Simulation summary

The etch step (*O)SiF3 + H2O(g) → *OH + SiF3(OH)(g) (H2O breaking the last Si-O back bond; once the site has reacted with 2 HF) on amorphous SiO$_{2}$ with a surface concentration of 1.4 free –OH sites/nm² (reaction site: Si, initial bonds to F: 1.56, 1.57 and 1.58 Å, to O: 1.59 Å, bond broken: 1.59 Å, cell area: 1.45 nm²) was studied in r2SCAN+rVV10 (remark: one patch of a glass that a learned potential made; one site of one small amorphous model; the surface is metastable, as it has a lower form), where its final-state length of the newly formed O–H bond equals 0.96 Å.